DFT results

At the BEEF-vdW + harmonic transition-state theory on rescaled rev-vdW-DF2 geometries and vibrations level, diffusion of subsurface F toward the Si-terminated Mo3Si(110) surface (fluorine overlayer of 10.3 atoms/nm² (7 per cell), most loosely bound atom migrating from its most stable interstitial site in the top 2.15 Å to its most stable adsorption site, others left adsorbed) (remark: not checked against measurements; the saddle leads to a state with another adatom moved) shows a log₁₀[k(200 °C)/s⁻¹] of 11.0, a log₁₀[k(300 °C)/s⁻¹] of 11.3 and a log₁₀[k(400 °C)/s⁻¹] of 11.6.
According to BEEF-vdW + harmonic transition-state theory on rescaled rev-vdW-DF2 geometries and vibrations, inward transport of atomic oxygen at the NiAl (100) facet terminated by aluminum (O areal density 1.5 nm⁻², from the energetically preferred site in the top 2.15 Å to that 2.15–4.3 Å below the surface) (remark: not checked against measurements) has a log₁₀[k(200 °C)/s⁻¹] of 7.4, a log₁₀[k(300 °C)/s⁻¹] of 8.3 and a log₁₀[k(400 °C)/s⁻¹] of 9.0.
According to RPBE + harmonic transition-state theory on rescaled rev-vdW-DF2 geometries and vibrations, near-surface diffusion of F away from the bulk in Al/Ir-terminated IrAl(110) (fluorine overlayer of 5.9 atoms/nm² (3 per cell), most loosely bound atom migrating from its most stable interstitial site in the top 2.15 Å to its most stable adsorption site, others left adsorbed) (remark: not checked against measurements; a whole plane shifted sideways, so it may depend on the slab's size; the saddle leads to a state with another adatom moved) has a log₁₀[k(200 °C)/s⁻¹] of 12.5, a log₁₀[k(300 °C)/s⁻¹] of 12.6 and a log₁₀[k(400 °C)/s⁻¹] of 12.6.
According to transition-state theory on r²SCAN+rVV10, the reaction La-O + NH3 → La-NH2 + H-O of one molecule with one La-O bond in a-La2Si2O7 (one 2.16 Å bond screened for low saddle-point and product energies, nearest neighbours 6 O for the attacked La and 3 La for the leaving O, whose remaining bonds lie 127° and 138° from this one) (remark: not checked against measurements; a learned potential made the glass; may be several orders of magnitude too high; the search is unsure in glasses with a metal; rough, as the saddle's unstable mode wasn't resolved; the attacked bond doesn't fully break; no tunnelling or back reaction) has an intrinsic rate constant at 25 °C with the molecule in place at the bond (log10 of the value in s⁻¹) of -3.2 and a base-10 logarithm of the per-bond reaction rate in s⁻¹ under equilibrium with the gas phase (p = 1 bar, T = 25 °C) of -3.2.
According to rev-vdW-DF2 + harmonic transition-state theory, out-diffusion of N toward the Mo/Si-terminated t-MoSi2(110) surface (most weakly bound atom of a 9.3 atoms/nm² N adlayer (5 per cell), the rest remaining adsorbed, from its most stable site at a depth of 2.15–4.3 Å to its most stable subsurface site within 2.15 Å of the surface) (remark: not checked against measurements; the layer reconstructs the surface, and other reconstructions may be lower) has a log₁₀[k(200 °C)/s⁻¹] of 3.5, a log₁₀[k(300 °C)/s⁻¹] of 5.2 and a log₁₀[k(400 °C)/s⁻¹] of 6.4.
According to transition-state theory on r²SCAN+rVV10, the reaction B-O + CH3OH → B-OCH3 + H-O of one molecule with one B-O bond in borophosphosilicate glass with three B and two P to 14 Si (modelled as Si28B6P4O75) (at one 1.36 Å bond picked as typical, with the attacked B bonded to 3 O, and the leaving O to 1 B and 1 Si at an angle of 139° to the bond) (remark: not checked against measurements; the glass is a bond-switching model; other bonds change too; may be several orders of magnitude too high; includes the molecule's move from another atom, where it may react more easily; no tunnelling or back reaction) has an intrinsic rate constant at 25 °C with the molecule in place at the bond (log10 of the value in s⁻¹) of -13.9.
According to r²SCAN+rVV10 + harmonic transition-state theory on rescaled rev-vdW-DF2 geometries and vibrations, outward diffusion of C at the Si/Ti-terminated Ti5Si3(0001) surface (2.1 C atoms/nm², from its most stable site 2.15 to 4.3 Å deep to that up to 2.15 Å deep) (remark: not checked against measurements; the slab may have a lower magnetic state) has a log₁₀[k(200 °C)/s⁻¹] of -25.1, a log₁₀[k(300 °C)/s⁻¹] of -18.4 and a log₁₀[k(400 °C)/s⁻¹] of -13.7.
At the transition-state theory on r²SCAN+rVV10 level, the reaction Ga-O + CH3OH → Ga-OCH3 + H-O of one molecule with one Ga-O bond in a-InGaZnO4 (one reaction site chosen for a low transition state: 1.91 Å bond, attacked Ga 5-fold coordinated by O, leaving O linked to 2 Ga and 1 In, making angles of 104° and 105° with the bond) (remark: not checked against measurements; a learned potential made the glass; other bonds change too; may be several orders of magnitude too high; the search is unsure in glasses with a metal; includes the molecule's move from another atom, where it may react more easily; rough, as the saddle's unstable mode wasn't resolved; no tunnelling or back reaction) shows an intrinsic rate constant at 25 °C with the molecule in place at the bond (log10 of the value in s⁻¹) of 10.5.
At the RPBE + harmonic transition-state theory on rescaled rev-vdW-DF2 geometries and vibrations level, F out-diffusion at the Ti(0001) surface (1.9 fluorine atoms per square nanometer, reaching the best surface site from the best buried site no deeper than 2.15 Å) (remark: not checked against measurements; magnetic, but relaxed without spin) shows a log₁₀[k(200 °C)/s⁻¹] of 11.6, a log₁₀[k(300 °C)/s⁻¹] of 11.9 and a log₁₀[k(400 °C)/s⁻¹] of 12.0.
At the RPBE + harmonic transition-state theory on rescaled rev-vdW-DF2 geometries and vibrations level, outward diffusion of B at the Rh(110) surface (1.6 B atoms/nm², from its most stable site 2.15 to 4.3 Å deep to that up to 2.15 Å deep) (remark: not checked against measurements) shows a log₁₀[k(200 °C)/s⁻¹] of -5.4, a log₁₀[k(300 °C)/s⁻¹] of -2.2 and a log₁₀[k(400 °C)/s⁻¹] of 0.1.
At the transition-state theory on r²SCAN+rVV10 level, the reaction Zn-O + H2O → Zn-OH + H-O of one molecule with one Zn-O bond in a-ZnSnO3 (at a representative 2.06 Å Zn–O bond, with the attacked Zn coordinated by 5 O, and the leaving O by 2 Sn and 2 Zn at 104°, 109° and 110° to that bond) (remark: not checked against measurements; a learned potential made the glass; other bonds change too; may be several orders of magnitude too high; the search is unsure in glasses with a metal; the highest of 2 saddles; the H passes by way of another atom; a higher saddle may lie on the way; no tunnelling or back reaction) shows an intrinsic rate constant at 25 °C with the molecule in place at the bond (log10 of the value in s⁻¹) of 7.2.
According to BEEF-vdW + harmonic transition-state theory on rescaled rev-vdW-DF2 geometries and vibrations, Cl out-diffusion at the Cu(100) surface (1.7 Cl atoms/nm², from the most stable site 2.15–4.3 Å below the surface to the most stable surface site) (remark: not checked against measurements; metastable, as a structure with a displaced host atom lies over 1 eV lower; a lower route may have been missed; the saddle leads to a state with a displaced host atom) has a log₁₀[k(200 °C)/s⁻¹] of 11.9, a log₁₀[k(300 °C)/s⁻¹] of 12.1 and a log₁₀[k(400 °C)/s⁻¹] of 12.2.
According to BEEF-vdW + harmonic transition-state theory on rescaled rev-vdW-DF2 geometries and vibrations, outward diffusion of H at the Si-terminated PtSi(011) surface (axes b < a < c, the most weakly bound atom of an adsorbed layer of 10.1 H atoms/nm² (8 per cell), with the others left on the surface, from its most stable site 2.37 to 4.73 Å deep to that up to 2.37 Å deep, no tunneling) (remark: not checked against measurements) has a log₁₀[k(200 °C)/s⁻¹] of 10.4, a log₁₀[k(300 °C)/s⁻¹] of 10.8 and a log₁₀[k(400 °C)/s⁻¹] of 11.1.
At the r²SCAN+rVV10 + harmonic transition-state theory on rescaled rev-vdW-DF2 geometries and vibrations level, S diffusion into the Ru(10-10) surface (sulfur at 1.4 atoms/nm², surface-to-subsurface, from the lowest-energy surface site to the lowest-energy site 2.15–4.3 Å deep) (remark: not checked against measurements; rough, as the saddle is mainly a motion of other atoms; the saddle leads to a state with a displaced host atom) shows a log₁₀[k(200 °C)/s⁻¹] of -60.7, a log₁₀[k(300 °C)/s⁻¹] of -48.0 and a log₁₀[k(400 °C)/s⁻¹] of -39.1.
At the RPBE + harmonic transition-state theory on rescaled rev-vdW-DF2 geometries and vibrations level, F out-diffusion at the Al-terminated θ-CuAl2(001) surface (fluorine overlayer of 9.6 atoms/nm² (7 per cell), most loosely bound atom migrating from its most stable interstitial site in the top 2.15 Å to its most stable adsorption site, others left adsorbed) (remark: not checked against measurements; the layer reconstructs the surface, and other reconstructions may be lower; a whole plane shifted sideways, so it may depend on the slab's size; metastable, as a structure with a displaced host atom lies lower; the saddle leads to a state with a displaced host atom) shows a log₁₀[k(200 °C)/s⁻¹] of 8.9, a log₁₀[k(300 °C)/s⁻¹] of 9.6 and a log₁₀[k(400 °C)/s⁻¹] of 10.0.
According to transition-state theory on r²SCAN+rVV10, the reaction Si-C + H2S → Si-SH + H-C of one molecule with one Si-C bond in hydrogenated a-SiC containing 42 atom % H (Si40C44H60 supercell) (one scissile bond of 1.9 Å picked for a low-energy TS, attacked Si centre bearing 4 C, departing C bearing 4 Si at 84°, 104° and 136° to the scissile bond) (remark: not checked against measurements; the glass is a bond-switching model; may be several orders of magnitude too high; rough, as the saddle's unstable mode wasn't resolved; no tunnelling or back reaction) has an intrinsic rate constant at 25 °C with the molecule in place at the bond (log10 of the value in s⁻¹) of -10.4 and a base-10 logarithm of the per-bond reaction rate in s⁻¹ under equilibrium with the gas phase (p = 1 bar, T = 25 °C) of -20.1.
According to BEEF-vdW + harmonic transition-state theory on rescaled rev-vdW-DF2 geometries and vibrations, B out-diffusion at the Mo(111) surface (1.9 B nm⁻², initial state: lowest-energy site 2.15–4.3 Å deep, final state: lowest-energy site ≤ 2.15 Å deep) (remark: not checked against measurements) has a log₁₀[k(200 °C)/s⁻¹] of -2.6, a log₁₀[k(300 °C)/s⁻¹] of 0.2 and a log₁₀[k(400 °C)/s⁻¹] of 2.1.
At the r²SCAN+rVV10 + harmonic transition-state theory on rescaled rev-vdW-DF2 geometries and vibrations level, diffusion of subsurface O toward the Si-terminated ZrSi2(021) surface (c < a < b axes, O loading 9.8 atoms/nm² (6 per cell), one atom—the most weakly bound—moving from its preferred site 2.58–5.16 Å deep to its preferred site ≤ 2.58 Å deep, rest of the layer on the surface) (remark: not checked against measurements) shows a log₁₀[k(200 °C)/s⁻¹] of 0.8, a log₁₀[k(300 °C)/s⁻¹] of 3.0 and a log₁₀[k(400 °C)/s⁻¹] of 4.5.
According to transition-state theory on r²SCAN+rVV10, the reaction As-Se + HCl → As-Cl + H-Se of one molecule with one As-Se bond in a-As2Se3 (for cleavage of one 2.42 Å bond selected for a low transition-state energy, where the attacked As has 3 Se neighbors and the departing Se has 2 As neighbors, with an As–Se–As angle of 105°) (remark: not checked against measurements; a learned potential made the glass; may be several orders of magnitude too high; the attacked bond doesn't fully break; no tunnelling or back reaction) has an intrinsic rate constant at 25 °C with the molecule in place at the bond (log10 of the value in s⁻¹) of 1.7 and a base-10 logarithm of the per-bond reaction rate in s⁻¹ under equilibrium with the gas phase (p = 1 bar, T = 25 °C) of 0.5.
At the BEEF-vdW + harmonic transition-state theory on rescaled rev-vdW-DF2 geometries and vibrations level, N diffusion into the Al/Ru-terminated RuAl(110) surface (adsorbed nitrogen at 5.3 atoms per nm² (4 per cell), only the most loosely bound atom leaving the adlayer, from its most favorable surface site to its most favorable site at most 2.15 Å below the surface) (remark: not checked against measurements) shows a log₁₀[k(200 °C)/s⁻¹] of -1.6, a log₁₀[k(300 °C)/s⁻¹] of 1.0 and a log₁₀[k(400 °C)/s⁻¹] of 2.8.
At the BEEF-vdW + harmonic transition-state theory on rescaled rev-vdW-DF2 geometries and vibrations level, outward N diffusion at the Si-terminated (112) surface of tetragonal WSi2 (most weakly bound atom of a 9.7 atoms/nm² N adlayer (8 per cell), the rest remaining adsorbed, from its most stable site at a depth of 2.15–4.3 Å to its most stable subsurface site within 2.15 Å of the surface) (remark: not checked against measurements; the layer reconstructs the surface, and other reconstructions may be lower) shows a log₁₀[k(200 °C)/s⁻¹] of 4.3, a log₁₀[k(300 °C)/s⁻¹] of 5.8 and a log₁₀[k(400 °C)/s⁻¹] of 6.9.
According to transition-state theory on r²SCAN+rVV10, the reaction Y-O + NH3 → Y-NH2 + H-O of one molecule with one Y-O bond in a-Y2Si2O7 (at one 2.39 Å bond chosen for a low-lying TS, where the attacked Y has 8 O neighbors and the leaving O has 1 Si and 2 Y, at 92° and 112° to the bond) (remark: not checked against measurements; a learned potential made the glass; other bonds change too; the search is unsure in glasses with a metal; no tunnelling or back reaction) has an intrinsic rate constant at 400 °C with the molecule in place at the bond (log10 of the value in s⁻¹) of 9.9, a base-10 logarithm of the per-bond reaction rate in s⁻¹ under equilibrium with the gas phase (p = 1 bar, T = 400 °C) of 3.5, an intrinsic rate constant at 900 °C with the molecule in place at the bond (log10 of the value in s⁻¹) of 11.1 and a base-10 logarithm of the per-bond reaction rate in s⁻¹ under equilibrium with the gas phase (p = 1 bar, T = 900 °C) of 4.1.
According to r²SCAN+rVV10 + harmonic transition-state theory on rescaled rev-vdW-DF2 geometries and vibrations, inward diffusion of F at the Co/Si-terminated CoSi2(110) surface (the most weakly bound atom of an adsorbed layer of 9.9 F atoms/nm² (8 per cell), with the others left on the surface, from its most stable site on the surface to that up to 2.15 Å deep) (remark: not checked against measurements; the shallow and deep sites lie at nearly one depth; the layer reconstructs the surface, and other reconstructions may be lower; metastable, as a structure with a displaced host atom lies lower; the saddle leads to a state with another adatom moved) has a log₁₀[k(200 °C)/s⁻¹] of -24.9, a log₁₀[k(300 °C)/s⁻¹] of -18.4 and a log₁₀[k(400 °C)/s⁻¹] of -13.9.
At the transition-state theory on r²SCAN-D4//PBE0-D3(BJ) with Lindemann falloff level, the gas-phase reaction Al(CH3)I2 → AlI + CH3I (remark: the same calculation in ωB97M-V missed its lab check on main-group rates; the program warned about an electronic state) shows a log10 of the rate coefficient in s⁻¹ at 300 °C with N2 as bath gas at 100 Pa of -20.2.